Simulation summary

Hf2CuRh intermetallic (#123) was studied in PET-OMat-S (machine-learned potential), where its elastic modulus C11 equals 140.4 GPa, its elastic modulus C12 equals 173.6 GPa, its elastic modulus C13 equals 129.8 GPa, its elastic modulus C33 equals 167.5 GPa and its elastic modulus C44 equals 43.93 GPa.
AlLa2Y intermetallic (#123) was studied in PET-OMAD-S (machine-learned potential) (remark: doubtful: it relaxed to a cell whose proportions differ from the given one's by over 8%), where its elastic modulus C11 equals 67.89 GPa, its elastic modulus C12 equals 14.11 GPa, its elastic modulus C13 equals 34.95 GPa, its elastic modulus C33 equals 34.29 GPa and its elastic modulus C44 equals 25.96 GPa.
Within MACE-MPA-0 (machine-learned potential), Pt2AsTe (#187) (remark: doubtful: the cell is unstable against strain in DFT) is found to have an elastic modulus C11 of 171.9 GPa, an elastic modulus C12 of 134.0 GPa, an elastic modulus C13 of 104.2 GPa, an elastic modulus C33 of 218.2 GPa and an elastic modulus C44 of -1.38 GPa.
Ba2LaTaS6 (barium lanthanum tantalum sulfide) (#148) was studied in DFT-PBEsol (remark: doubtful: the cell is unstable against strain in DFT), where its elastic modulus C11 equals 101.8 GPa, its elastic modulus C12 equals 62.59 GPa, its elastic modulus C13 equals 40.32 GPa, its elastic modulus C33 equals 77.00 GPa and its elastic modulus C44 equals 2.64 GPa.
Within PET-OMat-S (machine-learned potential), Cu3Sc3SeS5 (#157) is found to have an elastic modulus C11 of 83.39 GPa, an elastic modulus C12 of 61.17 GPa, an elastic modulus C13 of 45.78 GPa, an elastic modulus C33 of 74.15 GPa and an elastic modulus C44 of -26.71 GPa.
Ta5Ru3 intermetallic (#123) was studied in DFT-PBEsol (remark: doubtful: the cell is unstable against strain in DFT), where its elastic modulus C11 equals 250.9 GPa, its elastic modulus C12 equals 300.6 GPa, its elastic modulus C13 equals 224.7 GPa, its elastic modulus C33 equals 315.2 GPa and its elastic modulus C44 equals 96.42 GPa.
dititanium nitride (#166) was studied in HISS (remark: doubtful: the cell is unstable against strain in DFT), where its elastic modulus C11 equals 373.8 GPa, its elastic modulus C12 equals 126.0 GPa, its elastic modulus C13 equals 98.41 GPa, its elastic modulus C33 equals 374.4 GPa and its elastic modulus C44 equals -27.86 GPa.
Zr3C2 (R3m) was studied in PET-OMAD-S (machine-learned potential), where its elastic modulus C11 equals 270.7 GPa, its elastic modulus C12 equals 77.21 GPa, its elastic modulus C13 equals 61.99 GPa, its elastic modulus C33 equals 210.7 GPa and its elastic modulus C44 equals -7.59 GPa.
BaZrRhAl intermetallic (#216) was studied in PET-OMat-S (machine-learned potential) (remark: doubtful: the cell is unstable against strain in DFT), where its elastic modulus C11 equals 88.43 GPa, its elastic modulus C12 equals 61.79 GPa and its elastic modulus C44 equals -31.63 GPa.
Within PET-OMAD-S (machine-learned potential), AuPdSn intermetallic (#216) (remark: doubtful: the cell is unstable against strain in DFT) is found to have an elastic modulus C11 of 94.00 GPa, an elastic modulus C12 of 122.6 GPa and an elastic modulus C44 of -28.59 GPa.
Within DFT-PBEsol, KCuGaBO4 (#82) (remark: doubtful: the cell is unstable against strain in DFT) is found to have an elastic modulus C11 of 196.3 GPa, an elastic modulus C12 of 140.0 GPa, an elastic modulus C13 of 92.62 GPa, an elastic modulus C33 of 124.0 GPa and an elastic modulus C44 of 63.64 GPa.
Within DFT-PBEsol, ZrIr2In intermetallic (#225) (remark: doubtful: the cell is unstable against strain in DFT) is found to have an elastic modulus C11 of 99.86 GPa, an elastic modulus C12 of 268.0 GPa and an elastic modulus C44 of 97.85 GPa.